DFT results

1. double perovskite RuCrSr2O6 (Fm-3m, #225): r²SCAN+rVV10 largest atom-resolved magnetic moment 2.12 μ_B, spontaneous magnetization 0.00 T, energy gain of the FM state over the most stable alternative spin configuration -340 meV per magnetic atom
2. RbBr3 (R-3m): r²SCAN+rVV10 average volume per atom 50.7 Å³/atom
3. orthorhombic ScTaO$_4$ (Pnc2, orthorhombic): DFT (r2SCAN) average volume per atom 11.7 Å³/atom
4. hexagonal KGaGe (P$\bar{6}$m2, hexagonal): DFT (r2SCAN) mass density 3.60 g/cm³, cohesion energy 2.81 eV/atom
5. monoclinic BaTi(AsO$_4$)$_2$ (C2/m, monoclinic): r²SCANh net spin moment 0.00 Bohr magnetons per atom
6. Rb2MgBeF6 (Fm-3m): DFT (r2SCAN) net spin moment 0.00 Bohr magnetons per atom
7. cubic Cs$_3$Bi (Fm$\bar{3}$m, cubic): DFT (r2SCAN) clamped-ion permittivity ε$_∞$ computed with the r2SCAN functional 7.14
8. orthorhombic SrOsO$_2$N (Ima2, orthorhombic): DFT (r2SCAN) mass density 8.84 g/cm³, cohesion energy 5.58 eV/atom, Fermi-level density of states 0.35 per eV per atom
9. LaGdRu6C2 (Fm-3m): DFT (r2SCAN) shear modulus of elasticity 119 GPa, elastic modulus 302 GPa
10. shandite-type Rh$_3$Sn$_2$S$_2$: DFT (r2SCAN) compression modulus 118 GPa
11. monoclinic Ni$_7$Ti$_2$O$_{11}$ (C2/m, monoclinic): r²SCAN+U (remark: the magnetic order is undecided) net spin moment 0.10 Bohr magnetons per atom
12. rhombohedral LiSbF$_6$ (R$\bar{3}$, rhombohedral): hybrid DFT (HSE06) calculated minimum direct band gap 7.79 eV, mass density 3.55 g/cm³, decomposition energy (negative if stable) -154 meV/atom
13. cubic Na$_2$W$_2$O$_7$ (Fd$\bar{3}$m, cubic): DFT (r2SCAN) mass density 6.40 g/cm³, cohesion energy 5.47 eV/atom
14. tetragonal Ti$_2$Ni$_3$ (I4/mmm, tetragonal): DFT (r2SCAN) average volume per atom 12.6 Å³/atom
15. tetragonal Mn$_2$Co$_5$Sb (I4$_1$/amd, tetragonal): DFT (r2SCAN) net spin moment 1.96 Bohr magnetons per atom
16. tetragonal MnNi$_6$AlH (P4mm, tetragonal): DFT (r2SCAN) heat of formation -0.28 eV/atom
17. Cu2CoO4 (P-1): r²SCANh calculated minimum direct band gap 0.90 eV, mass density 5.75 g/cm³
18. tetragonal Lu$_2$PtIn$_8$ (P4/mmm, tetragonal), NM calculation: DFT (r2SCAN) average volume per atom 23.2 Å³/atom
19. orthorhombic Lu$_3$Zn$_{11}$ (Immm, orthorhombic): DFT (r2SCAN) net spin moment 0.00 Bohr magnetons per atom
20. triclinic FeGe$_4$P$_4$ (P1, triclinic): DFT (r2SCAN) calculated electronic band gap 1.09 eV
21. monoclinic TlCa$_2$AsTe$_4$ (Cm, monoclinic): DFT (r2SCAN) calculated minimum direct band gap 1.07 eV
22. La5Mg2Rh3 (I213), no spin: DFT (r2SCAN) heat of formation -0.58 eV/atom
23. Heusler ScNi$_2$Sn (Fm$\bar{3}$m, cubic): DFT (r2SCAN) compression modulus 142 GPa
24. tetragonal Zr$_2$GeH (I4/mcm, tetragonal): DFT (r2SCAN) average volume per atom 15.5 Å³/atom
25. triclinic K$_2$BiAuO$_4$ (P$\bar{1}$, triclinic): DFT (r2SCAN) shear modulus of elasticity 15 GPa, elastic modulus 40 GPa
26. monoclinic FeWCl$_6$ (P2, monoclinic): r²SCAN+U+rVV10 (remark: the magnetic order is undecided) largest atom-resolved magnetic moment 3.60 μ_B, spontaneous magnetization 0.13 T
27. tetragonal NpSi$_2$ (I4$_1$/amd, tetragonal): DFT (r2SCAN) net spin moment 0.00 Bohr magnetons per atom
28. monoclinic CsRbCr$_2$Cl$_6$ (P2$_1$, monoclinic): r²SCAN+rVV10 net spin moment 0.00 Bohr magnetons per atom
29. tetragonal Ba$_2$SrMoO$_6$ (I4/m, tetragonal): DFT (r2SCAN) heat of formation -2.87 eV/atom
30. cubic SrCaAgZn (F$\bar{4}$3m, cubic): DFT (r2SCAN) heat of formation -0.20 eV/atom
31. Li2PdF6 (P42/mnm): DFT (r2SCAN) net spin moment 0.00 Bohr magnetons per atom
32. BaZnOTe (P63mc): HSEsol calculated minimum direct band gap 2.98 eV, mass density 5.74 g/cm³, decomposition energy (negative if stable) 28 meV/atom